Simulation summary

When CaAlSnH (space group P3m1) is calculated with mTASK, the mean electron effective mass is 0.27 electron masses.

When Sr₃GeN₃ (space group R3̄) is calculated with DFT-HSE06, the mean electron effective mass is 0.84 electron masses.

We ran DFT-PBEsol on TlMgBiBr₆ (space group P312) and found that its mean electron effective mass is 0.91 electron masses.

When CaTlSbI₄Br₂ (space group C2) is calculated with DFT-r2SCAN (remark: doubtful), the mean electron effective mass is 1.30 electron masses.

We ran mBEEF on K2Na2Mg3ZnP4 (space group Fmm2) and found that its mean electron effective mass is 0.25 electron masses.

We ran DFT-r2SCAN on ScAuO₂ (space group R3̄m) (remark: doubtful: two programs disagree under PBEsol) and found that its mean electron effective mass is 0.63 electron masses.

We ran rMS-RPBEl on NaRbSe (space group P4/nmm) and found that its mean electron effective mass is 0.31 electron masses.

When AgGeSeF (space group P4/nmm) is calculated with DFT-PBEsol (remark: doubtful), the mean electron effective mass is 0.60 electron masses.

When HgZnS₂ (space group I4̄2d) is calculated with r²SCAN+D3(BJ)-ATM, the mean electron effective mass is 0.12 electron masses.

We ran DFT-r2SCAN on CaLaAsS (space group R3m) and found that its mean electron effective mass is 0.35 electron masses.

We ran DFT-r2SCAN on Cd₄Se₂STe (space group Pm) and found that its mean electron effective mass is 0.11 electron masses.

We ran DFT-PBEsol on Cs₂GeSeTe (space group P2₁/m) and found that its mean electron effective mass is 0.30 electron masses.

When MgZn₂S₃ (space group P3m1) is calculated with DFT-PBEsol, the mean electron effective mass is 0.19 electron masses.

We ran DFT-PBEsol on RaS₂ (space group C2/c) (remark: doubtful) and found that its mean electron effective mass is 0.44 electron masses.

When Li₂CdSnTe₄ (space group I4̄2m) is calculated with DFT-r2SCAN (remark: doubtful), the mean electron effective mass is 0.17 electron masses.

When NaCaClBr₂ (space group Cmcm) is calculated with DFT-PBEsol, the mean electron effective mass is 0.34 electron masses.

When Cs₂RbKS₂ (space group P4̄m2) is calculated with DFT (LDA), the mean electron effective mass is 0.33 electron masses.

When KLuTe₂ (space group R3̄m) is calculated with DFT-PBEsol, the mean electron effective mass is 0.42 electron masses.

When BeAl₂SiN₄ (space group I4̄2m) is calculated with DFT-HSE06, the mean electron effective mass is 0.36 electron masses.

We ran DFT-r2SCAN on Cs₂NaRhI₄Br₂ (space group C2/m) (remark: doubtful) and found that its mean electron effective mass is 1.08 electron masses.

When LaMoN₃ (space group Cmcm) is calculated with r²SCAN+SOC, the mean electron effective mass is 1.18 electron masses.

When Ga₂AlNP₂ (space group Imm2) is calculated with AM05, the mean electron effective mass is 0.11 electron masses.

When Zn₃CdO₂Se₂ (space group C2) is calculated with mTASK, the mean electron effective mass is 0.16 electron masses.

When Cs2SnZn2Te4 (space group C2/m) is calculated with DFT-r2SCAN (remark: doubtful), the mean electron effective mass is 0.35 electron masses.

When IrPO4 (space group I41md) is calculated with DFT-r2SCAN, the mean electron effective mass is 0.55 electron masses.

We ran DFT-r2SCAN on Rb₂ScInBr₆ (space group R3̄) (remark: doubtful) and found that its mean electron effective mass is 1.20 electron masses.

When Mg₃PI₃ (space group Pm) is calculated with SCAN, the mean electron effective mass is 0.25 electron masses.

We ran DFT-r2SCAN on CaYAgSe₃ (space group Cmcm) and found that its mean electron effective mass is 0.82 electron masses.

When Cs₂MnCl₄Br₂ (space group I4/mmm) is calculated with rSCAN, the mean electron effective mass is 1.05 electron masses.

We ran DFT-r2SCAN on Ca3MgSe4 (space group Pm-3m) and found that its mean electron effective mass is 0.21 electron masses.

We ran DFT-r2SCAN on Pb₄CdTe₅ (space group Immm) and found that its mean electron effective mass is 0.17 electron masses.

We ran DFT (LDA) on Mg₂BiSbO₆ (space group R3̄) and found that its mean electron effective mass is 0.36 electron masses.